Computed values

Within DFT (r2SCAN), Ca2Pd3As (R-3m) is found to have an interband contribution to ε_2 at 0.5 eV of 65, an interband contribution to ε_2 at 0.75 eV of 50, an interband contribution to ε_2 at 1 eV of 38, an interband contribution to ε_2 at 1.25 eV of 24, an interband contribution to ε_2 at 1.5 eV of 16 and an interband contribution to ε_2 at 2 eV of 11.

YMg2Al (P4/mmm) was studied in DFT (r2SCAN), where its average Bader charge of Y equals 1.22 e, its average Bader charge of Mg equals 0.61 e and its average Bader charge of Al equals -2.43 e.